* Bi3S2Sb3Se4 in P3m1: rev-vdW-DF2 DOS within ~0.4 eV of EF 0.176 states/eV per atom
* Ga in R-3m, (0001) surface plane, slab thickness = 12.3 Å: PET-OMat-S (machine-learned potential) specific surface energy 0.67 J/m² [observed: Ga (Cmce): mean surface energy = 0.77 J/m² (293 K)]
* H6InO6Y in P-6: SevenNet-l3i5+D3(BJ) (machine-learned potential) (remark: doubtful: the cell and its end members may not have kept one structure) excess enthalpy over a mechanical mixture of P63/m YH3O3 and P63/m InH3O3 22.95 meV/atom
* Cl2Ni3P2 in C2/m: PET-OMat-S (machine-learned potential) bulk modulus B0 85 GPa
* InAlPSb in R3m, (11-20) surface, 10.5 Å film: r²SCAN (remark: doubtful: it includes the strain energy of another functional's geometry) specific surface energy 0.37 J/m²
* MoW3 in Cmmm, neutral molybdenum vacancy (VMo), 36-site supercell: PBE mean outward displacement of first-shell atoms from the defect site -0.009 Å, largest atomic shift in the host crystal 0.023 Å
* Al5CuNi4 in P4/m, neutral aluminum-on-nickel antisite (AlNi), 30-atom simulation cell, with respect to the elemental phases: PBEsol ΔEf 1.89 eV
* HfN5Ti4 in R-3m, neutral nitrogen vacancy (VN) (site 2 of 3), 40-site supercell: r²SCAN DOS within ~0.4 eV of EF 0.402 states/eV per atom
* CaMg2Sb2 in P-3m1: HSE06@PBE theoretical energy gap 1.44 eV
* Ge6Si in Cm: PBE lattice parameter a 7.013 Å, lattice parameter b 4.042 Å, unit-cell edge length c 23.27 Å
* HfO6RuSr2 in I4/m: PBE lattice parameter a 5.685 Å, unit-cell edge length c 8.147 Å, theoretical density 6.946 g/cm^3, mean nearest-neighbour distance 2.136 Å, shortest interatomic distance 1.999 Å
* ScGa2AlO6 in R3: LDA theoretical max. energy gap near EF 3.849 eV, theoretical HOMO-LUMO gap 3.849 eV